Calculated properties

## Rh(OH)2Cl + H2O → Rh(OH)3 + HCl TS (protolysis, gas phase), on the singlet potential energy surface
ωB97X-D3(BJ) results
H-Cl distance (forming bond): 1.41 Å
H-Cl Mayer bond order (forming bond): 0.71

## pre-reaction complex of the gas-phase protolysis MoCl4 + CH3CH2OH → Mo(CH3CH2O)Cl3 + HCl, triplet multiplicity
ωB97X-D3(BJ) results
H-Cl distance (bond that the reaction forms): 2.67 Å
H-Cl Mayer bond order (bond that the reaction forms): 0.00

## pre-reaction complex of the gas-phase protolysis Sn(NH2)2Cl2 + NH3 → Sn(NH2)3Cl + HCl, S = 0
ωB97X-D3(BJ) results
H-Cl distance (bond that the reaction forms): 2.80 Å
H-Cl Mayer bond order (bond that the reaction forms): 0.02

## the reactant complex of the gas-phase reaction WCl5 + SiH3OH → W(OSiH3)Cl4 + HCl, doublet; second reactant: a molecular model of a lone silanol, in its smallest model; surface modeled: silica
ωB97X-D3(BJ) results
H-Cl distance (bond that the reaction forms): 2.74 Å
H-Cl Mayer bond order (bond that the reaction forms): 0.00

## TaCl4I + HI → TaCl3I2 + HCl TS (protolysis, gas phase), on the singlet potential energy surface
ωB97X-D3(BJ) results
H-Cl distance (forming bond): 1.63 Å
H-Cl Mayer bond order (forming bond): 0.36

## MoO(OH)3Cl + H2O → MoO(OH)4 + HCl TS (protolysis, gas phase), on the singlet potential energy surface
ωB97X-D3(BJ) results
H-Cl distance (forming bond): 1.40 Å
H-Cl Mayer bond order (forming bond): 0.72

## pre-reaction complex of the gas-phase protolysis RuCl4 + H2O2 → Ru(OOH)Cl3 + HCl, S = 0
ωB97X-D3(BJ) results
H-Cl distance (bond that the reaction forms): 2.27 Å
H-Cl Mayer bond order (bond that the reaction forms): 0.07

## SiCl(OH)3 + H2O → Si(OH)4 + HCl TS (protolysis, gas phase), on the singlet potential energy surface
ωB97X-D3(BJ) results
H-Cl distance (forming bond): 2.13 Å
H-Cl Mayer bond order (forming bond): 0.12